First-principles data

Q: What does PBE give for SrMgO4 (P21/c)?
A: The m_h* (harmonic average over directions) is 2.620 m₀.

Task: estimate the PBE result for Al5As4P (Cm).
Answer: m_h* (harmonic average over directions) 0.264 m₀

Q: What does r2SCAN give for Ag2GeS3 (Cmc2_1)?
A: The m_h* (harmonic average over directions) is 0.972 m₀.

Task: estimate the r2SCAN result for Al3Ga2InP2Sb4 (C2).
Answer: m_h* (harmonic average over directions) 0.168 m₀, frequency of the highest optical mode at Γ in the computed cell 376.5 cm^-1 and excess enthalpy over a mechanical mixture of I-4m2 In2GaPSb2 and I-4m2 Al2GaPSb2 0.620 meV atom⁻¹

Task: estimate the GLLB-SC result for HgZnS2 (P3m1).
Answer: m_h* (harmonic average over directions) 0.337 m₀

Q: What does PBEsol give for Cl6CsNi2Rb (P-6m2) (remark: doubtful)?
A: The m_h* (harmonic average over directions) is 1.517 m₀.

Task: estimate the LDA result for CdMgAl3GaO8 (R3m) (remark: doubtful).
Answer: m_h* (harmonic average over directions) 1.259 m₀

Q: What does PBEsol+D3 give for SbI3F8 (P-1) (remark: doubtful)?
A: The m_h* (harmonic average over directions) is 3.924 m₀.

Q: What does r2SCAN+D3(BJ) give for bismuth(III) telluride (R-3m)?
A: The m_h* (harmonic average over directions) is 0.070 m₀.
In experiments on it, the hole mass is 0.2 m_e (300 K).

Task: estimate the PBE result for AlLu3O6 (Cm) (remark: doubtful).
Answer: m_h* (harmonic average over directions) 1.243 m₀

Task: estimate the PBEsol result for Ba2CaO12PbTi4 (I4/mmm) (remark: doubtful).
Answer: m_h* (harmonic average over directions) 1.374 m₀

Q: What does LDA give for β-zirconium nitride chloride?
A: The m_h* (harmonic average over directions) is 0.895 m₀.

Task: estimate the LDA (VWN) result for an atomically thin sheet of 2H-molybdenum ditelluride (P6_3/mmc) (layer count 2) (remark: doubtful).
Answer: m_h* (harmonic average over directions) 7.407 m₀

Q: What does r2SCAN give for ScInN2 (C2/m) (remark: doubtful)?
A: The m_h* (harmonic average over directions) is 0.608 m₀.

Task: estimate the LDA result for Ga3Te2S (C2/m).
Answer: m_h* (harmonic average over directions) 0.429 m₀

Task: estimate the LAK result for Hf2O8SiSn (I-4m2) (remark: doubtful).
Answer: m_h* (harmonic average over directions) 3.491 m₀